Calculated properties

| Formula | System | Functional | Remark | Lower-bound estimate of the decadic logarithm of the uptake-rate ratio of oxidised TiN to SiO2 at 150 °C | Lower-bound estimate of the decadic logarithm of the uptake-rate ratio of oxidised TiN to SiO2 at 250 °C | Lower-bound estimate of the decadic logarithm of the uptake-rate ratio of oxidised TiN to SiO2 at 350 °C | Upper limit of lg(R_TiN,ox/R_SiO2) at T = 150 °C | Upper limit of lg(R_TiN,ox/R_SiO2) at T = 250 °C | Upper limit of lg(R_TiN,ox/R_SiO2) at T = 350 °C |
|---|---|---|---|---|---|---|---|---|---|
| TiN(111), with a full layer of O in the places of the next N, and H on one O in three versus amorphous SiO2 with 4.1 OH per nm² | initial uptake of bis(ethylbenzene)molybdenum with no inhibitor, precursor at 10 Pa | transition-state theory on rev-vdW-DF2//r²SCAN+rVV10 (no better than guessing on published processes) | this method missed its lab check on sticking probabilities; first steps on ideal surfaces, not a film's selectivity; one patch of a glass that a learned potential made; the limits are for a further step that takes 1 s or no time; the slab has a lower form; this approach missed its lab check on selectivity; uptake on SiO2 is rough | -8.6 | -6.8 | -5.6 | -6.2 | -2.3 | 0.4 |